Computed values

compound  case  theory  remark  result
H-terminated Si(001)-(2×1) under −1.5% biaxial strain  reaction Ge2H6(g) + H* → GeH3* + GeH4(g) (exchange with a surface group; the molecule's Ge atom gives one of its own H atoms to the leaving group, and takes the surface's) at a surface Si atom, surface supercell of 2.29 nm²  ωB97M-V//r2SCAN+rVV10  not checked against measurements  adsorption energy before reaction (negative if bound) -0.47 eV; net reaction energy including product desorption, from separated reactants to separated products -0.16 eV; energy of the adsorbed products relative to the separated reactants, before desorption -0.36 eV; desorption energy of the gaseous product 0.20 eV
a-HfO2 with 6.7 F/nm²  ligand transfer F* + SiCl2(CH3)2 → Cl* + SiFCl(CH3)2, which hands Cl to a top Hf atom (originally bonded to 5 F and 1 O), cell area 1.19 nm²  ωB97M-V//r2SCAN+rVV10  not checked against measurements; one patch of a glass that a learned potential made; the surface is metastable, as it has a lower form  adsorption energy before reaction (negative if bound) -1.06 eV; reaction energy ΔE = E(separated products) − E(separated reactants) -0.23 eV; ΔE from separated reactants to adsorbed products, prior to desorption -0.90 eV; product desorption energy 0.67 eV
clean GaN(0001) with a 2×2 Ga-adatom reconstruction  reaction H2(g) → H* + H* (dissociative adsorption; H goes to the Ga adatom and H to the Ga rest atom) at an adatom and the nearest rest atom (bare Ga and bare Ga), surface supercell of 1.05 nm²  RPBE//r2SCAN+rVV10  not checked against measurements  adsorption energy before reaction (negative if bound) 0.10 eV; reaction energy relative to the separated reactants -0.80 eV
(2×1) phase of H-covered Si(001)  reaction SiH4(g) + H* → SiH3* + H2(g) (exchange with a surface group; the two bonds swap partners) at a surface Ge atom next to Si, surface supercell of 2.36 nm²  r2SCAN+rVV10  not checked against measurements  adsorption energy before reaction (negative if bound) -0.19 eV; net reaction energy including product desorption, from separated reactants to separated products -0.29 eV; energy of the adsorbed products relative to the separated reactants, before desorption -0.31 eV; desorption energy of the gaseous product 0.03 eV
H-Ge(100) surface (2×1, 1 H on each dimer atom)  etch step (*Ge)2(*GeH)GeF + H2O(g) → (*Ge)(*GeH)GeF(OH) + *GeH (H2O breaking the Ge-Ge back bond), in-plane cell area of 1.28 nm²  r2SCAN+rVV10  not checked against measurements  reactant adsorption energy (negative if bound) -0.46 eV; reaction energy from separated reactants to product 0.29 eV
(101) surface of α-cristobalite SiO2 with 4.9 F/nm²  ligand transfer F* + Hacac → acac* + HF, which hands acac to a top Si atom (originally bonded to 3 O and 1 F), cell area 1.63 nm²  rev-vdW-DF2//r2SCAN+rVV10  not checked against measurements  adsorption energy before reaction (negative if bound) -0.45 eV; ΔE from separated reactants to adsorbed products, prior to desorption 0.41 eV; E_rxn for the most stable form of the surface found, isolated reactants to isolated products 0.48 eV
clean InN(10-10)  reaction Al(CH3)3(g) → Al(CH3)2* + CH3* (dissociative adsorption; Al(CH3)2 goes to the N atom and CH3 to the In atom) at two bonded surface atoms (bare In and bare N), 1.61 nm² cell  RPBE//r2SCAN+rVV10  not checked against measurements  adsorption energy before reaction (negative if bound) -0.95 eV; reaction energy relative to the separated reactants -1.65 eV
2×1-reconstructed clean Ge(001)  reaction AsH3(g) → AsH2* + H* (dissociative adsorption; AsH2 goes to the Ge atom and H to the Sn atom) at the two atoms of one dimer (bare Ge and bare Sn), surface supercell of 2.56 nm²  rev-vdW-DF2//r2SCAN+rVV10  not checked against measurements  adsorption energy before reaction (negative if bound) -0.65 eV; reaction energy relative to the separated reactants -1.04 eV
bare anatase TiO2(101)  ligand transfer O* + Hhfac → O-H* + hfac*, which hands hfac to a top Ti atom (originally bonded to 5 O), 1.55 nm² cell  rev-vdW-DF2//r2SCAN+rVV10  not checked against measurements  adsorption energy before reaction (negative if bound) -0.79 eV; reaction energy from the separated reactants to the product -0.86 eV; reaction energy (from the separated reactants to the product, in the surface's lowest form found) -1.14 eV
In0.5Ga0.5P(001)-2×2:H  reaction AsH3(g) + H* → AsH2* + H2(g) (exchange with a surface group; the molecule's H atom bonds to the surface group's H atom, and the rest of the molecule stays on the surface) at a surface P atom, every dimer bearing a single H, lateral cell area of 1.28 nm²  RPBE//r2SCAN+rVV10  not checked against measurements; one random arrangement of the alloy  adsorption energy before reaction (negative if bound) 0.15 eV; net reaction energy including product desorption, from separated reactants to separated products 0.58 eV; energy of the adsorbed products relative to the separated reactants, before desorption 0.59 eV; desorption energy of the gaseous product -0.01 eV
bare GaAs(001)-β2(2×4)  reaction Ga(CH3)3(g) → Ga(CH3)2* + CH3* (dissociative adsorption; Ga(CH3)2 goes to the As atom and CH3 to the Ga atom) at a threefold atom at the trench's edge and the dimer atom that it bears (bare Ga and bare As), surface supercell of 2.55 nm²  HSE06-D3(BJ)//r2SCAN+rVV10  not checked against measurements  adsorption energy before reaction (negative if bound) -0.79 eV; reaction energy relative to the separated reactants -1.73 eV
bixbyite-structure Y2O3(111) surface hydroxylated with 3.1 bridge-bonded OH per nm²  reaction OH* + EtSH → SEt* + H2O (surface group's replacement), surface supercell of 1.94 nm²  ωB97M-V//r2SCAN+rVV10  not checked against measurements  adsorption energy before reaction (negative if bound) -0.75 eV
H-covered 4H-SiC(0001) with bilayer steps, apart from the reacting sites  reaction N2(g) → N2* (addition to dangling bonds; one N atom bonds to each site) at two neighbouring atoms of a step's edge (bare C and bare C), surface supercell of 2.62 nm²  r2SCAN+rVV10  not checked against measurements  adsorption energy before reaction (negative if bound) -0.12 eV; reaction energy relative to the separated reactants 0.69 eV
adsorbate-free Ru(0001)  reaction N2H4 → NH2* + NH2* (dissociative adsorption), surface supercell of 1.01 nm²  RPBE//r2SCAN+rVV10  not checked against measurements  adsorption energy before reaction (negative if bound) -0.76 eV; reaction energy relative to the separated reactants -2.30 eV
clean (111) surface of copper  etch step SF6(g) → F (on 2 Cu) + F (on 3 Cu) + SF4 (on 1 Cu), where the SF4 is held only through its F, with no bond from its S to the surface (SF6 breaking its S-F bond), cell area 0.88 nm²  rev-vdW-DF2//r2SCAN+rVV10  not checked against measurements  adsorption energy before reaction (negative if bound) -0.17 eV; reaction energy from the separated reactants to the product -1.94 eV
clean AlN(11-20) surface  reaction Mg(C5H5)2(g) → MgC5H5* + C5H5* (dissociative adsorption; MgC5H5 goes to the N atom and C5H5 to the Al atom) at two top atoms that surface each other across a trough (bare Al and bare N), surface supercell of 1.07 nm²  r2SCAN+rVV10  not checked against measurements; crowded by its periodic images  adsorption energy before reaction (negative if bound) -1.98 eV
otherwise H-covered Si(001) with a (2×1) reconstruction  reaction SiHCl3(g) → SiHCl2* + Cl* (dissociative adsorption; SiHCl2 goes to the Sn atom and Cl to the Si atom) at the two atoms of one dimer (bare Si and bare Sn), surface supercell of 2.36 nm²  RPBE//r2SCAN+rVV10  not checked against measurements  adsorption energy before reaction (negative if bound) 0.17 eV; reaction energy relative to the separated reactants -0.98 eV
otherwise H-covered Si(001) with a (2×1) reconstruction  reaction SiHCl3(g) → SiHCl2* + Cl* (dissociative adsorption; SiHCl2 goes to the P atom and Cl to the Si atom) at the two atoms of one dimer (bare Si and bare P), surface supercell of 2.36 nm²  HSE06-D3(BJ)//r2SCAN+rVV10 with a ωB97M-V cluster correction  not checked against measurements  adsorption energy before reaction (negative if bound) -0.50 eV
fluorinated hexagonal wurtzite (P6_3mc) ZnO(10-10) with 11.9 F/nm²  ligand transfer F* + NbCl5 → Cl* + NbFCl4, which hands Cl to a top Zn atom (originally bonded to 4 F and 1 O), cell area 1.34 nm²  ωB97M-V//r2SCAN+rVV10  not checked against measurements; a ligand has nearly transferred in the adsorbed state; the surface is metastable, as it has a lower form  adsorption energy before reaction (negative if bound) -1.73 eV